Computed values

| Formula | Space group | System | Method | Remark | Result |
|---|---|---|---|---|---|
| GaAlNP(11$\bar{2}$0) | No. 160 | 7.1 Å film | DFT (PBE) | - | γ$_{surf}$ 0.50 J m-2 |
| ordered Si$_{1.5}$Ge$_{1.5}$N$_4$ | No. 6 | - | DFT (PBEsol) | - | E$_f$ -0.67 eV/atom |
| ordered HgS$_{0.2}$Te$_{0.8}$(1 0 0) | No. 44 | 9.1 Å film | DFT (PBEsol) | - | electron affinity 4.34 eV |
| Hf$_3$S$_4$Se$_2$ | - | Br$_{S}$ defect (site 1 of 2) in a sheet, 8.33% Br | DFT (PBE) | doubtful | work function φ 4.91 eV |